Calculated properties

1. PuRh3 (Pm-3m): DFT-r2SCAN DOS near EF (about ±0.2 eV) 2.514 states/eV per atom, average vF 1.633 10⁵ m/s
2. Pt4Al (I4/m): PET-OMat-S (machine-learned potential) second-order elastic constant C44 56.40 GPa, Poisson's ratio from the Hill-averaged bulk and shear moduli 0.412, longitudinal acoustic velocity (polycrystalline average) 3.949 km/s, transverse sound velocity vt of the polycrystalline aggregate 1.531 km/s, Debye temperature from elastic wave velocities 208.0 K
3. Ti4C2AsSe (P-6m2): PET-MAD-S 1.6 (machine-learned potential) (remark: without LO-TO splitting) ω_max(Γ) 557 1/cm
4. TiRhCu (Cmcm): DFT-r2SCAN DOS near EF (about ±0.2 eV) 0.391 states/eV per atom
5. NbS2, nanosheet: rVV10 lowest optical-branch frequency at the BZ center (negative for an imaginary mode) 194.9 1/cm
6. TaSn2Se6 (C2/m): DFT-PBEsol DOS near EF (about ±0.2 eV) 0.215 states/eV per atom
7. Pd3AgSn2Sb6 (R-3): DFT-PBEsol volume 23.1 A^3/atom
8. Li2VF6 (P-31m): BLYP heat of formation -3.15 eV per atom
9. ZrSe3 (Cmcm), at 3 GPa: rev-vdW-DF2 DOS near EF (about ±0.2 eV) 0.270 states/eV per atom
10. Rb2Sc2Bi2S (I4/mmm): DFT (LDA) (remark: doubtful: it includes the strain energy of another functional's geometry) heat of formation -1.03 eV per atom
11. BeSe2 (Pnnm): DFT-PBEsol Hill shear modulus 43.14 GPa, E_Hill 109.0 GPa, Poisson's ratio from the Hill-averaged bulk and shear moduli 0.263, longitudinal acoustic velocity (polycrystalline average) 5.004 km/s, transverse sound velocity vt of the polycrystalline aggregate 2.838 km/s, Debye temperature from elastic wave velocities 363.6 K
12. C7H4NiO2S7 (C2/c), at 2 GPa: HSE06+D3(BJ) lowest optical-branch frequency at the BZ center (negative for an imaginary mode) 42.41 1/cm
13. Mg4S2SeTe (P3m1): DFT-r2SCAN volume 26.0 A^3/atom
14. MgCd2Zn2O5 (I-4m2): WC calculated smallest valence-to-conduction band gap at the same k-point 0.360 eV
15. Mg2AgGaSeO3 (Cm): DFT-r2SCAN directional harmonic mean hole mass ⟨1/mh*⟩⁻¹ 1.893 m₀, Hill shear modulus 26.79 GPa, E_Hill 73.11 GPa, Poisson's ratio from the Hill-averaged bulk and shear moduli 0.365, longitudinal acoustic velocity (polycrystalline average) 5.056 km/s
16. Al6Se5S (P3m1), +1.5% biaxial strain in the (0001) plane: PBEsol+D3 directional harmonic mean hole mass ⟨1/mh*⟩⁻¹ 0.543 m₀